| crystal | symmetry | functional | result |
|---|---|---|---|
| Li2BrI | P4/mmm | PBEsol+D3 | lowest zone-centre optic mode frequency (negative when imaginary) 52.33 cm^-1 |
| YScGaN3 | Imm2 | PBEsol | lowest zone-centre optic mode frequency (negative when imaginary) -163.6 cm^-1; mean high-frequency relative permittivity 9.972; n_avg (long-wavelength limit, mean over directions) 3.158 |